First-principles data

HSE06+D3(BJ) run on W₂ReS₄Se₂ (Cm) finished: density of states within about 0.2 eV of the Fermi energy = 0.292 states/eV per atom
HSE06 hybrid DFT run on Ag₂CuSnSe₄ (I4̄2m), (1 0 0) surface, 8.5 Å film finished: density of states within about 0.2 eV of the Fermi energy = 0.290 states/eV per atom
AM05 run on TaNb₂Mn₃ (P4/mmm), (1 1 0) surface, 4.3 Å film finished: density of states within about 0.2 eV of the Fermi energy = 1.224 states/eV per atom, DOS spin polarization near E_F = -32.28 %, largest on-site spin moment = 1.985 Bohr magnetons
DFT (PBEsol) run on Zr3CuAl3Si2 (P-62m) finished: density of states within about 0.2 eV of the Fermi energy = 0.387 states/eV per atom, VRH shear modulus G = 80.43 GPa, VRH-averaged elastic modulus E = 201.6 GPa, elastic modulus C11 = 224.2 GPa, elastic modulus C12 = 97.51 GPa, elastic modulus C13 = 91.79 GPa
DFT (PBEsol) run on V8Ir (I4/mmm), (110) surface, 18.8 Å film finished: density of states within about 0.2 eV of the Fermi energy = 1.097 states/eV per atom
r2SCAN+rVV10 run on Au₅Ag₄Ge (P4/mmm), (1 0 1) surface, 11.4 Å film finished: density of states within about 0.2 eV of the Fermi energy = 0.316 states/eV per atom
HSE06 hybrid DFT run on Pt2B, (010) film, about 8 Å thick, with Au for the outermost Pt finished: density of states within about 0.2 eV of the Fermi energy = 0.276 states/eV per atom
SOGGA run on Ta₄AuSiC₂ (P6̄m2), (112̄0) surface, 6.3 Å film finished: density of states within about 0.2 eV of the Fermi energy = 0.493 states/eV per atom
GAM run on ScV4Ru5 (P4/mmm), (101) surface, 11.8 Å film finished: density of states within about 0.2 eV of the Fermi energy = 0.931 states/eV per atom
DFT (PBEsol) run on CoNi2Ga6 (P-3m1), (10-10) surface, 3.5 Å film finished: density of states within about 0.2 eV of the Fermi energy = 0.571 states/eV per atom
DFT (PBEsol) run on CaCu₄Zn₄ (I4/m) finished: density of states within about 0.2 eV of the Fermi energy = 0.370 states/eV per atom
DFT (PBEsol) run on Mn4GaC2As (P-6m2) finished: density of states within about 0.2 eV of the Fermi energy = 0.596 states/eV per atom, DOS spin polarization near E_F = -22.89 %, VRH shear modulus G = 98.12 GPa, VRH-averaged elastic modulus E = 252.7 GPa, elastic modulus C11 = 313.4 GPa, elastic modulus C12 = 124.2 GPa
MGGAC run on MgHfZrPd (P4mm) finished: density of states within about 0.2 eV of the Fermi energy = 0.505 states/eV per atom, average v_F = 4.970 10⁵ m/s
r2SCAN meta-GGA run on CoPt2O6, (10-10) film, about 13 Å thick (on the ordered crystal's own axes), with S for the outermost O finished: density of states within about 0.2 eV of the Fermi energy = 0.288 states/eV per atom, DOS spin polarization near E_F = -91.08 %, largest on-site spin moment = 2.868 Bohr magnetons
HSEsol run on Ca₅Au₄Ge (P4/mmm) finished: density of states within about 0.2 eV of the Fermi energy = 0.493 states/eV per atom
DFT-LDA run on MnNi₅ (Cmmm), (0 1 0) surface, 10.5 Å film finished: density of states within about 0.2 eV of the Fermi energy = 1.641 states/eV per atom, DOS spin polarization near E_F = -2.66 %, largest on-site spin moment = 2.538 Bohr magnetons
DFT (PBEsol) run on Zr₂Ni₂GeSb (I4̄2d), (1 1 0) surface, 8.4 Å film finished: density of states within about 0.2 eV of the Fermi energy = 0.657 states/eV per atom
optB86b-vdW run on YTi₂Rh₂ (I4/mmm), (1 0 0) surface, 8.4 Å film finished: density of states within about 0.2 eV of the Fermi energy = 1.362 states/eV per atom
r2SCAN+D3(BJ)+SOC run on BaRhPdSb₂ (P4/nmm), (1 0 0) surface, 9.4 Å film finished: density of states within about 0.2 eV of the Fermi energy = 0.676 states/eV per atom
optB86b-vdW run on TiNiAl₂, thin (001)-oriented layer, about 12 Å thick (on the ordered crystal's own axes), with Ag for the outermost Al finished: density of states within about 0.2 eV of the Fermi energy = 0.624 states/eV per atom
HISS run on ScRhCuSi2 (I-4m2), (100) surface, 5.7 Å film finished: density of states within about 0.2 eV of the Fermi energy = 0.603 states/eV per atom
DFT (PBEsol) run on Zr3Ti2Zn (P4/mmm), (110) surface, 4.3 Å film finished: density of states within about 0.2 eV of the Fermi energy = 1.050 states/eV per atom
BLYP run on Y₂RhSi₂ (P4/mbm) finished: density of states within about 0.2 eV of the Fermi energy = 0.515 states/eV per atom
DFT (PBEsol) run on AgFeO₂ (silver iron oxide) (C2/c) finished: density of states within about 0.2 eV of the Fermi energy = 0.745 states/eV per atom, DOS spin polarization near E_F = -87.61 %, largest on-site spin moment = 0.977 Bohr magnetons
DFT (PBEsol) run on alpha-chromium metal, (3 1 1) surface, 3.8 Å film (remark: doubtful) finished: density of states within about 0.2 eV of the Fermi energy = 1.069 states/eV per atom, DOS spin polarization near E_F = 26.57 %, largest on-site spin moment = 1.528 Bohr magnetons
r2SCAN meta-GGA run on Hf₅Fe₄Pd (P4/mmm), (1 0 1) surface, 6.0 Å film finished: density of states within about 0.2 eV of the Fermi energy = 0.683 states/eV per atom
SOGGA run on NiS₂ (nickel disulphide) (Pnnm) finished: density of states within about 0.2 eV of the Fermi energy = 0.755 states/eV per atom
HSE06 hybrid DFT run on La₃AuGa₃Ge₂ (P6̄2m) finished: density of states within about 0.2 eV of the Fermi energy = 0.403 states/eV per atom
WC run on Pt3AuZn4 (P4/mmm), (110) surface, 10.1 Å film (remark: doubtful) finished: density of states within about 0.2 eV of the Fermi energy = 0.377 states/eV per atom
r2SCAN meta-GGA run on B8 aluminium phosphide, (101̄0) surface, 15.5 Å film finished: density of states within about 0.2 eV of the Fermi energy = 0.173 states/eV per atom
BEEF-vdW run on Sc3RhPd2Ga3 (P-62m), (10-10) surface, 19.0 Å film finished: density of states within about 0.2 eV of the Fermi energy = 0.670 states/eV per atom
r2SCAN meta-GGA run on IrNi (R-3m), (10-10) surface, 3.8 Å film finished: density of states within about 0.2 eV of the Fermi energy = 1.075 states/eV per atom, DOS spin polarization near E_F = -35.14 %, largest on-site spin moment = 1.096 Bohr magnetons